Calculated properties

Compound & Space group & System & Theory & Remark & Result \\
\hline
PtAl & P213 & free-standing 4.88 nm thick (100) film, 40 atomic layers, both faces Al/Pt-terminated and cut 0.92 Å above the next Al/Pt layer, 300 K, current along the more conductive in-plane <100> axis & PBEsol on rescaled r2SCAN geometries & not checked against measurements & G$_{ball}$/W 10.5 G₀/nm; Sharvin conductance per unit area 0.167 ×10¹⁵ S/m²; conductance per unit cross section relative to bulk in the ballistic limit 0.798; conductivity normalised by its bulk value at the same constant τ 0.724 \\
TiCl$_4$* → TiCl$_3$* + Cl* on H-precovered, Al-terminated Al$_3$Ti(110) (17.1 H/nm²) & - & simulation cell of 1.4 nm² in the surface plane & optB88-vdW//rev-vdW-DF2 & the same calculation in rev-vdW-DF2 missed its lab check on clean surfaces' barriers; an adsorbed state may be short-lived; the search may have missed a lower arrangement of the layer & activation energy from the adsorbed reactant 0.11 eV \\
Si$_{0.5}$Ge$_{0.5}$(100)-2×1 with one Cl saturating the dangling bond of each dimer atom & - & etch step (*Ge)GeCl3 + H(g) → *Ge• + GeHCl3(g) (H• breaking the last Ge-Ge back bond; once the site has reacted with 2 Cl2), at a site with one Ge that starts bonded to Cl at 2.17, Cl at 2.17, Cl at 2.19 and Ge at 2.57 Å, whose 2.57 Å bond breaks, 1.22 nm² cell & RPBE//r2SCAN+rVV10 & r2SCAN+rVV10 missed its lab check on barriers; a lower path may exist; includes the strain of a crowded layer; may include the relief of strain in an etched pit; one random arrangement of the alloy; semilocal DFT tends to lower or remove radicals' barriers & energy barrier for the back reaction from the adsorbed product complex 4.85 eV \\
alpha-gallium nitride & - & substitutional Li impurity at the Ga site adjacent to a F interstitial defect, charge -2, spin 1/2, about Cs symmetry, nucleus: N with 4 Ga at 1.93 to 1.98 Å, 2.84 Å from the atom with the most spin, mean of 2 alike & HSE06 & - & isotropic hyperfine parameter A$_{iso}$ of ¹⁴N 2.55 MHz; dipolar hyperfine coupling T of ¹⁴N (A∥ = A$_{iso}$ + 2T) 1.18 MHz; e²Qq/h (¹⁴N) -0.44 MHz; quadrupolar asymmetry parameter η$_Q$ 0.24; Voronoi spin population of the atom 0.017 electrons; local s-channel spin population (PAW-sphere projection) 0.001 electrons \\
monoclinic Al7 B1 N8 & Cm & substitutional Gd impurity at the Al site, ordered alloy, Wyckoff position 4b coordinated by 4 N atoms at 1.90 Å on average, in the growth limit that minimizes the defect formation energy, with Gd and Al chemical potentials of -1.4 and -0.98 eV referenced to the pure elements & r2SCAN with HSE06 band edges & the host itself is unstable; the chemical potentials are unsure; not converged with the cell's size; an unsure finite-size correction; the guest's 4f shell is frozen; not checked against measurements & formation energy in the -4 charge state with the Fermi level at the valence band maximum 22.54 eV \\
α-cristobalite SiO2(101) with 4.9 single silanols per nm² & - & N atom (in Cl2H2NV; bonded to 2 H and V; donating an H bond to O) of the adsorbed product of the step O-VCl3* + NH3 → O-VCl2(NH2)* + HCl (earlier: VCl4 binds at O-H and loses Cl as HCl), coverage 0.61 per nm² & r2SCAN ΔSCF on r2SCAN+rVV10 geometries & its lab check passed, but had no case like this; the product may have lower forms & BE(N 1s) relative to E$_{vac}$ of the surface prior to adsorption (single-line experimental calibration) 404.07 eV \\
single iron atom on the (211) face of molybdenum & - & - & transition-state theory on RPBE with r2SCAN+rVV10's prefactor & the same calculation in r2SCAN+rVV10 missed its lab check on barriers; the prefactor is assumed, and may be tenfold off & rate constant k$_{ex}$(25 °C) per path for exchange with a surface atom 2.4e-11 s⁻¹; rate constant k$_{ex}$(100 °C) per path for exchange with a surface atom 1e-06 s⁻¹; rate constant k$_{ex}$(250 °C) per path for exchange with a surface atom 0.20 s⁻¹; rate constant k$_{ex}$(400 °C) per path for exchange with a surface atom 180 s⁻¹ \\
diamond cubic Si & Fd-3m & Zn on Si's site next to interstitial Cr, in its lowest form at each charge & DD-r2SCAN & - & lowest eigenvalue of the elastic dipole tensor in charge state 0 (positive for lattice expansion) 1.7 eV; P$_2$ (q = 0), elastic dipole tensor eigenvalue with P$_1$ ≤ P$_2$ ≤ P$_3$ (positive for expansion) 5.4 eV; largest principal value of the elastic dipole tensor in charge state 0 (positive for lattice expansion) 8.6 eV \\
orthorhombic hafnia & Pca2$_1$ & substitutional Sr impurity at the Hf site adjacent to a substitutional Ti impurity at the Hf site, energetically preferred configuration in each charge state & r2SCAN & the pair may not be bound; the supercell may bias an open shell's anisotropy; not checked against measurements & minimum principal component of the elastic dipole tensor, charge state -3, Fermi level at the valence band maximum (positive for expansion) 14.7 eV; middle eigenvalue of the elastic dipole tensor, charge state -3, E$_F$ at the valence band maximum (positive for lattice expansion) 20.6 eV; largest principal elastic dipole component, q = -3, Fermi level referenced to and set at the VBM (positive sign for lattice dilation) 29.5 eV \\
cubic Al3 Ga1 P4 & P$\bar{4}$3m & substitutional Hf impurity at the Al site, alloy with ordered site occupancies & HSE06 & this method missed its lab check on levels & zero-phonon transition energy for hole capture by the q = 0 defect 1.84 eV; structural relaxation energy after a defect of charge 0 captures a hole 0.11 eV; luminescence peak if a centre of charge 0 captures a hole radiatively 1.73 eV; free-to-bound emission linewidth at 300 K (hole capture in charge state 0) 0.18 eV \\
non-centrosymmetric orthorhombic Pca21 ZrO$_2$ with Se on 3.12% of the anion positions & - & fully relaxed Zr$_{32}$O$_{62}$Se$_2$ supercell, single-domain, x_1 along the long axis and x_3 along P, with P referenced to fluorite & LDA & not checked against measurements & C11 371 GPa; C22 329 GPa; C33 322 GPa; C23 124 GPa; C13 123 GPa; C12 184 GPa \\
hexagonal tungsten carbide & P$\bar{6}$m2 & dissolved Ca, Δμ$_i$ ≤ 0 and vacancy E$_f$ ≥ 0 as the only bounds on the rich limits, no limits from other compounds & optB86b-vdW on r2SCAN geometries & the same calculation in r2SCAN missed its lab check; may not be converged with the cell's size; this route is in doubt & equilibrium E$_a$ for W-vacancy-assisted diffusion from the ground-state site, W-rich 9.45 eV; Q (V_W mechanism, equilibrium, C-rich, from the most stable site) 8.96 eV \\
bare Ir(111) surface & - & ordered monolayer of the phosphonic acid C18H39O3P (R-PO(OH)2 → RPO3H* + ½ H2, R = octadecyl), 3.93 molecules/nm², 1 per cell & r2SCAN+rVV10 on rev-vdW-DF2 geometries & not checked against measurements & WF of the uncoated surface 5.64 eV \\
Si:Be (Fd-3m, [Be] = 7.7×10²⁰ cm⁻³, 1.56% of Si sites) & - & neutral dopants on a regular lattice, r2SCAN cell of the dopant-free crystal, SOC off & r2SCAN & the same calculation in HSE06 missed its lab check & optical (conductivity) effective mass of holes 0.407 m_e; ħω_p 2.29 eV \\
Co(iPr-dad)2 adsorbed on Co/Si-terminated CoSi2(110) & - & iPr-dad: 1,4-diisopropyl-1,4-diazabutadiene & detailed balance with unit sticking on r2SCAN+rVV10//rev-vdW-DF2 & the same calculation in rev-vdW-DF2 missed its lab check on binding energies & base-10 logarithm of the desorption rate constant in s⁻¹ at 200 °C 2.9; base-10 logarithm of the desorption rate constant in s⁻¹ at 300 °C 6.0; base-10 logarithm of the desorption rate constant in s⁻¹ at 400 °C 8.1 \\
gaseous WO2I2 & - & name: diiododioxotungsten & G0W0@ωB97X-D3(BJ)//ωB97X-D3(BJ) & not checked against measurements & binding energy of occupied level 13, counted from the highest, with levels of like energy grouped 21.7 eV; binding energy of occupied level 14, counted from the highest, with levels of like energy grouped 28.7 eV \\
Ga-Zn-O in the amorphous phase (Ga:Zn at. ratio 1:1) & - & Zn atom (bonded to 4 O; 2.22 Å from the defect) at interstitial H (charge +1; as a hydroxyl; nearest metals Zn at 2.2 Å, Ga at 2.3 Å, Zn at 2.4 Å, Zn at 2.6 Å and Ga at 2.6 Å) & r2SCAN & such values missed their lab check; a learned potential made the glass; the sign means little, as η is near 1 & electric quadrupole interaction constant C_Q(⁶⁷Zn) 17.7 MHz; η$_Q$ 0.94 \\
In-Zn-O in the amorphous phase (In:Zn at. ratio 5:1) & - & O atom (bonded to 4 In at 2.15 to 2.26 Å), melt-quench model no. 6, without defects & HSE06 on r2SCAN geometries & such values missed their lab check; a learned potential made the glass & ¹⁷O NMR quadrupolar coupling parameter C_Q 2.43 MHz \\
an O vacancy near the interface of amorphous SiO2 on monolayer MoS2 & - & 4.5 Å into the amorphous SiO2 from interface 1, total charge 0, reaction: Si-Si + H2O → Si-OH + H-Si & RPBE & one path at one site in one model; may include a change elsewhere in the stack; the reactants have a lower arrangement; not checked against measurements & forward reaction barrier 2.33 eV \\
Si-N bond breaking in silicon nitride (modeled by the cluster Si(OH)F$_2$-NHSiH$_3$) by an aqueous etchant of HF plus H$_3$PO$_4$ & - & with 3 extra water molecules treated explicitly, 1 mol L⁻¹ preassembled etchant, via an associative pathway & ωB97M-V/C-PCM//B3LYP-D4 & this method missed its lab check & Gibbs energy change ΔG for forming the prereaction complex from the separated reactants at 25 °C 30.8 kJ/mol; activation free energy from the separated reactants to the first transition state (Si–F bond formation) at 25 °C 51.2 kJ/mol; G(first intermediate, adduct) − G(separated reactants) at 25 °C 9.2 kJ/mol; Gibbs free energy change from the isolated reactants to the second transition state (hydrogen transfer) at 25 °C 26.7 kJ/mol; free energy of intermediate 2 (an adduct) with respect to the isolated reactants at 25 °C -15.4 kJ/mol; ΔG(separated reactants → product complex) at 25 °C -43.7 kJ/mol \\
Ru(Me-amd) adsorbed on Al/Ru-terminated RuAl(110) & - & Me-amd: N,N'-dimethylacetamidinate & rev-vdW-DF2 & this method missed its lab check & formation energy taking Ru(s), CH$_4$(g), NH$_3$(g) and H$_2$(g) as the reference states 4.19 eV \\
clean 2×1-reconstructed Ge(001) surface & - & band of the antisymmetric C-H stretch of CH3 bonded to Si (2 modes per cell) at the reacting site after the step SiH3CH3(g) → SiH2CH3* + H* (at the two atoms of one dimer (bare Ge and bare Ge)), lateral cell size 2.6 nm² & r2SCAN+rVV10 & the product may have lower forms & intensity-weighted centroid of the harmonic frequencies 3095 cm-1; ν$_{anh}$ (Morse estimate) 2967 cm-1; harmonic wavenumber ν̃ of the deuterated analogue (D instead of H) 2290 cm-1 \\
hexagonal lanthana & P$\bar{3}$m1 & substitutional Zn impurity at the La site, charge -2, spin 1/2, about Cs symmetry, nucleus: O with 1 Zn at 2.14 Å and 3 La at 2.40 to 2.43 Å, 2.14 Å from the atom with the most spin, mean of 3 alike & r2SCAN on HSE06 geometries & this charge is never the stable one & ¹⁷O quadrupolar coupling constant C$_Q$ -2.55 MHz; Voronoi spin population of the atom 0.050 electrons \\
excess sulfur atom in a-Ta$_4$N$_5$ & - & in one cell, at the most stable site, with nearby atoms Ta 2.45, Ta 2.47, Ta 2.53, Ta 2.54, Ta 2.62, N 2.77 Å away & r2SCAN & a most stable site has a host atom moved to another place, and a lower one may have been missed; a learned potential made the glass & Bader effective charge of S -1.15 e; partial atomic volume Ω_S (rough estimate) 10.0 Å3; max. host atom displacement (N moves most) 3.51 Å \\